Computed values

crystal; system; method; remark; result
surface step MoOCl4* + H* ⟶ MoOCl3* + HCl* on Mo5Si3(110) terminated by Si; -; harmonic transition-state theory on optB88-vdW//rev-vdW-DF2; "the same calculation in rev-vdW-DF2 missed its lab check on barriers; a bond is so stretched that an adsorbate may be little more than its pieces"; log10 of the reverse rate coefficient in s⁻¹ per surface site at 300 °C, for unit coverages of the reacting species -0.1
indium zinc oxide (amorphous, 1 In per 1 Zn); "O atom (neighbours Zn at 1.96 Å (which has 4 O), Zn at 1.98 Å (4 O), In at 2.17 Å (5 O), In at 2.35 Å (6 O); 2.43 Å from the defect) at interstitial H (charge -1; as H on metal; nearest metals Zn at 1.6 Å, In at 1.9 Å, Zn at 2.4 Å, Zn at 2.7 Å and In at 2.8 Å)"; HSE06 on r2SCAN geometries; "such values missed their lab check; a learned potential made the glass; usually not the lowest form at this charge"; "electric quadrupole coupling constant C_Q of the O-17 nucleus 3.04 MHz; η (EFG) 0.66"
polar orthorhombic (Pca21) ZrO2 with Gd on 6.25% of the cation sites and compensating vacancies on 1.56% of the O sites; film orientation (001), biaxial strain -1%, one Zr30Gd2O63 SQS, switching path: uniform, polar ↔ spacer layer swap; HSE06 on r2SCAN+rVV10 geometries; 4f levels left out; computed energy band gap (at the transition state) 5.42 eV
OH adsorbed on dried amorphous SiO2, with strained, exposed Si and 1.4 free OH per nm²; intact molecule, surface coverage 0.69 nm^-2; HSE06-D3//r2SCAN+rVV10; "the same calculation in r2SCAN+rVV10 missed its lab check; one small patch, and a learned potential made the glass; the surface is metastable, as it has a lower form"; adsorption energy E_ads (negative = exothermic) -1.66 eV
clean 2×1-reconstructed Si(001) surface with one Ga atom at the nearest like surface site to which the reaction site is not bonded; reaction AsH3(g) → AsH2* + H* (dissociative adsorption) at the two atoms of one dimer (bare Si and bare Si), in-plane supercell area 2.36 nm²; transition-state theory on RPBE//r2SCAN+rVV10; r2SCAN+rVV10 missed its lab check on barriers; "log rate (base 10, s⁻¹ per free site) with the gas at 1 Torr as the initial state, at 400 °C 0.7; log rate (base 10, s⁻¹ per free site) with the gas at 1 Torr as the initial state, at 600 °C 1.1; log rate (base 10, s⁻¹ per free site) with the gas at 1 Torr as the initial state, at 800 °C 1.5; log rate (base 10, s⁻¹ per free site) with the gas at 1 Torr as the initial state, at 1000 °C 1.7; log10(k/s⁻¹) from the adsorbed state at 400 °C 9.4; log10(k/s⁻¹) from the adsorbed state at 600 °C 10.1"
a single Ru adatom at an A step (with a square microfacet) of Pt(111); -; transition-state theory on RPBE with PBEsol's prefactor; "the same calculation in r2SCAN+rVV10 missed its lab check on barriers; the adatom is metastable, as it's lower once it enters or rearranges the surface"; "terrace hopping rate per path at 25 °C 2e+09 s⁻¹; terrace hopping rate per path at 100 °C 8.7e+09 s⁻¹; terrace hopping rate per path at 250 °C 4.6e+10 s⁻¹; terrace hopping rate per path at 400 °C 1.2e+11 s⁻¹"
gas-phase electron-impact dissociative ionization e + MnCl(CO)2 → Mn(CO)2⁺ + Cl + 2e; -; ωB97M-V//ωB97X-D3(BJ); not checked against measurements; 0 K thermochemical threshold energy 10.67 eV
AlOF in amorphous form; reaction Al* + 3 F* + 3 Si(CH3)3(OCH3)(g) → Al vacancy + Al(OCH3)3(g) + 3 SiF(CH3)3(g) at a top Al atom (originally bonded to 4 F and 2 O), restructured surface, 1.39 nm² supercell; rev-vdW-DF2//r2SCAN+rVV10; "r2SCAN+rVV10 missed its lab check on which materials etch; one site of one small amorphous model"; overall reaction energy, normalised to the number of atoms removed 4.65 eV